{"compound": "PdNi5", "space_group": "#164", "method": "vdW-DF2", "remark": "doubtful: it includes the strain energy of another functional's geometry", "E_f [eV/atom]": 0.14}
{"compound": "TiPt2CuAl2", "space_group": "P2/m", "method": "HSE06 hybrid DFT", "remark": "doubtful: it includes the strain energy of another functional's geometry", "E_f [eV/atom]": -0.58}
{"compound": "ZrWCoSi2", "space_group": "#119", "method": "DFT (PBEsol)", "E_f [eV/atom]": -0.42}
{"compound": "MnWFeB2", "space_group": "Cmmm", "method": "r2SCAN meta-GGA", "remark": "doubtful: it includes the strain energy of another functional's geometry", "E_f [eV/atom]": -0.27}
{"compound": "YScNb2O8", "space_group": "#3", "method": "DFT (PBEsol)", "E_f [eV/atom]": -3.22}
{"compound": "Ti2Al3", "space_group": "I4/mmm", "method": "PET-OMAD-S (machine-learned potential)", "E_f [eV/atom]": -0.16}
{"compound": "Zn4Si3GeO12", "space_group": "#146", "method": "DFT (PBEsol)", "E_f [eV/atom]": -2.00}
{"compound": "Cd3ZnTeSe3", "space_group": "#8", "method": "DFT (PBEsol)", "E_f [eV/atom]": -0.53}